Computed values

The reaction GeH4(g) → GeH3* + H* (dissociative adsorption) at the two atoms of one dimer (bare Ge and bare Ge) on clean Ge$_{0.875}$Sn$_{0.125}$(001)-(2×1) surface, pseudomorphically strained to Ge (−1.9% strain) (cell cross-section 2.56 nm² parallel to the surface) was studied in RPBE//r2SCAN+rVV10 (remark: r2SCAN+rVV10 missed its lab check on barriers; one random arrangement of the alloy), where its activation barrier (from the adsorbed state) equals 0.63 eV, its transition-state energy (relative to the separated reactants) equals 0.78 eV, its reverse barrier equals 1.70 eV and its overall barrier (largest rise from any state to a later one) equals 0.78 eV.
gaseous SOF4 (name: thionyl tetrafluoride) was studied in B2GP-PLYP-D3(BJ)//ωB97X-D3(BJ) (remark: not checked against measurements), where its vertical ionization energy equals 13.45 eV, its adiabatic ionization energy equals 12.26 eV and its anion vertical detachment energy equals 4.51 eV.
Within rev-vdW-DF2, the step from cyclo[C(CHCH)CHCHCHCH]* and O* (initial state) to cyclo[C(CHC)CHCHCHCH]* and OH* (final state) on the Rh(111) facet is found to have a C-H distance in the transition state (breaking bond) of 1.43 Å, a H-O distance in the transition state (forming bond) of 1.27 Å, a magnitude of the transition state's imaginary frequency (rigid slab) of 1700 cm-1, a net Bader charge on the adsorbate in the transition state of -1.00 e and a zero-point correction to the forward barrier of -0.16 eV.
an isolated slab with 6 metal-atom layers built from bulk ferroelectric Pca21 HfO$_2$ in the (001) orientation (polar axis c, 1×2 cell, with 2 × (OH⁻ added on the positive face and H⁺ added on the negative face), doped with 1 Y for Hf and 1 interstitial H per 52 Å² cell, dopants in the outermost cation layer at the polarization's negative face) was studied in r2SCAN on r2SCAN+rVV10 geometries (remark: the same calculation in r2SCAN+rVV10 missed its lab check; includes a lasting rearrangement of the host with the dopants in the middle), where its segregation energy from the film's middle (negative if favorable) equals -1.698 eV per Y.
Within r²SCAN, a Zn atom (bonded to 4 O; 3.81 Å from the defect) at interstitial H (charge -1; as H on metal; nearest metals Ga at 1.6 Å, Ga at 2.0 Å, In at 2.6 Å, Zn at 3.5 Å and Zn at 3.5 Å) in amorphous InGaZnO$_4$ generated with a cooling rate of 270 K/ps (remark: not checked against measurements; a learned potential made the glass; usually not the lowest form at this charge; without the cell's charged background, about 0.2 eV higher per unit of positive charge; with the core hole its sign may differ) is found to have an initial-state Zn 1s binding-energy shift (relative to its element's mean in the defect-free film) of -0.19 eV and an initial-state Zn 1s binding-energy shift (relative to the same atom without the defect) of -0.32 eV.
Within harmonic transition-state theory on rev-vdW-DF2, the reaction Mo(CO)* → Mo* + CO* on Mo/N-terminated β-Mo2N(001) (remark: this method missed its lab check on barriers; an earlier saddle may be higher) is found to have a log10 of the forward rate constant in s⁻¹ (200 °C) of 8.8, a log10 of the forward rate constant in s⁻¹ (300 °C) of 9.6, a log10 of the forward rate constant in s⁻¹ (400 °C) of 10.2 and a log10 of the backward rate constant in s⁻¹ (300 °C, per site at unit coverages) of 9.5.
the gas-phase ion-pair formation e⁻ + AlMe(OH)2 → Al(OH)2⁺ + CH3⁻ + e⁻ was studied in r2SCAN-D4//ωB97X-D3(BJ) (remark: not checked against measurements; a structure keeps a stray imaginary mode), where its thermochemical threshold energy at 0 K equals 10.84 eV.
Within LAK on r2SCAN geometries, a Ga atom (bonded to 5 O at 1.86 to 2.00 Å) in non-crystalline In-Ga oxide of metal composition In:Ga = 1:1 (defect-free, melt-quenched sample 2) (remark: such values missed their lab check; a learned potential made the glass) is found to have a quadrupole coupling C_Q of ⁷¹Ga of 19.4 MHz.
NH adsorbed on the N/Ti termination of TiN(100) was studied in r2SCAN+rVV10//rev-vdW-DF2 (remark: the same calculation in rev-vdW-DF2 missed its lab check), where its formation energy (against NH3(g) and H2(g)) equals 0.51 eV.
Pr-doped tetragonal (P42/nmc) ZrO$_2$ with Pr on 6.25% of cation sites and compensating vacancies on 1.56% of O sites (zero stress, one Zr$_{30}$Pr$_2$O$_{63}$ special quasirandom structure (SQS)) was studied in HSE (remark: the same calculation in r2SCAN+rVV10 missed its lab check), where its mean static permittivity (at fixed strain) equals 61.8, its lowest principal static permittivity (at fixed strain) equals 20.7, its middle principal static permittivity (at fixed strain) equals 61.6 and its highest principal static permittivity (at fixed strain) equals 103.1.
Interstitial Al in alpha-germanium telluride [R3m, no. 160] (at the chemical-potential limit giving the lowest formation energy, Δμ(Al) = -1.22 eV (elemental reference)) was studied in r2SCAN+rVV10 with HSE06 band edges (remark: a lower state may be missing; not checked against measurements), where its formation energy with Fermi level at valence band top (charge +3) equals 2.07 eV, its formation energy with Fermi level at valence band top (charge +2) equals 2.46 eV, its formation energy with Fermi level at valence band top (charge +1) equals 2.39 eV and its formation energy with Fermi level at valence band top (charge 0) equals 2.78 eV.
Within r2SCAN + Boltzmann transport with a constant mean free path, B1 Lu1 Ni4 [P6/mmm, no. 191] (r2SCAN-optimized geometry) (remark: this method missed its lab check; the bands' parts of the mean Hall coefficient nearly cancel, so unequal scattering could change even its sign; so anisotropic that a polycrystal's value can lie far from the mean) is found to have an apparent carrier density from the size of the mean Hall coefficient at 295 K of 36.7 ×10²² cm⁻³ and a Hall mobility at 295 K per nm of mean free path of 0.114 cm²/(V s).
Interstitial H adjacent to interstitial F in m-zirconia (charge -1, spin 1/2, about C1 symmetry, nucleus: Zr with 7 O at 2.05 to 2.28 Å, 5.74 Å from the atom with the most spin) was studied in r2SCAN on HSE06 geometries (remark: hardly checked against measurements for such a metal; this charge is never the stable one; much of the isotropic part may be the PAW potential's error; the isotropic part is numerically unsure by about 3 MHz; the orbital term is left out, and may be large; the isotropic part lacks core polarization; in a test radical the isotropic part was over 25% off the all-electron value), where its isotropic ⁹¹Zr hyperfine coupling a equals -5.36 MHz.
Butylsilane adsorbed on clean (111) facet of Cu (cell footprint 0.88 nm²) was studied in rev-vdW-DF2//r2SCAN+rVV10 (remark: this method missed its lab check on desorption), where its molecular adsorption energy (negative if bound) equals -0.52 eV.
Within rev-vdW-DF2, the TiSi(210) surface reaction SiH$_2$Cl$_2$* → SiHCl$_2$* + H* (Si-terminated slab, cell edges b < c < a) (remark: this method missed its lab check; it probably has a faster way to split) is found to have an activation barrier from the adsorbed reactant of 0.01 eV and an energy of the transition state relative to the gas-phase reactant of -1.50 eV.
Within r²SCAN, Hf on Al's site next to interstitial O in α-Al2O3 [R-3c] (charge +1, C1 symmetry, local vibrational mode: the 2nd highest of 2, mainly a stretch of Al-O) (remark: may lie within the host's longitudinal optical band) is found to have a share of the mode's kinetic energy (on an Al 1.73 Å from the defect's O) of 0.26, a share of the mode's kinetic energy (on the defect's O) of 0.21, a share of the mode's kinetic energy (on a nearby O) of 0.11, a share of the mode's kinetic energy (on an O 1.42 Å from the defect's O) of 0.06 and an angle of the motion from the c axis (for the defect's O) of 31 degrees.